low-temperature orthorhombic La<sub>2</sub>NiO<sub>4</sub> was studied in r²SCAN, where its formation energy equals -3.0 eV atom⁻¹.
RbCa2InI6 (P21/m) was studied in r2SCAN+rVV10, where its formation energy equals -1.6 eV atom⁻¹.